First-principles data

tetragonal SrSe2 (strontium selenide) (space group I4/mmm) by DFT-PBEsol -> mean atomic volume 28.8 Å3/atom